DFT results

Q: What does SevenNet-l3i5 (machine-learned potential) give for AlCdCuMn (P4mm)?
A: The V/N is 15 Å^3/atom.

Task: estimate the DFT-PBE result for SnZrS2Se2 (C2) (1 + 1 superlattice).
Answer: V/N 34 Å^3/atom

Q: What does DFT-PBE give for TiZrN2 (P4/nmm) (2 + 2 superlattice)?
A: The V/N is 11 Å^3/atom.

Q: What does DFT (LDA) give for GaLiSeS (P2/c) (2 + 2 superlattice)?
A: The V/N is 17 Å^3/atom.

Task: estimate the SevenNet-l3i5 (machine-learned potential) result for TiSnSe4 (P2221) (2 + 2 superlattice).
Answer: V/N 33 Å^3/atom

Q: What does DFT-PBEsol give for InSc2N3 (Immm)?
A: The V/N is 12 Å^3/atom.

Q: What does DFT-r2SCAN give for BiPd2Co2SbAs2 (Pmm2) (2 + 2 superlattice)?
A: The V/N is 18 Å^3/atom.

Q: What does MACE-MPA-0 (machine-learned potential) give for MgCd3S4 (P-43m)?
A: The V/N is 25 Å^3/atom.

Q: What does DFT-PBE give for NbTaAsP (Pmm2) (1 + 1 superlattice)?
A: The V/N is 17 Å^3/atom.

Q: What does SevenNet-l3i5 (machine-learned potential) give for CoPdSi2 (Pmmn)?
A: The V/N is 13 Å^3/atom.

Q: What does MACE-MPA-0 (machine-learned potential) give for ZnPdTiHf (P4/mmm) (4 + 4 superlattice)?
A: The V/N is 17 Å^3/atom.

Task: estimate the DFT-PBEsol result for Sn4CuAgNiCo (P2/m) (1 + 1 superlattice).
Answer: V/N 18 Å^3/atom